hafnium titanium tin oxide (HfTiSn2O6) (No. 148) by r2SCAN meta-GGA -> magnetic moment per atom 0.0 μB per atom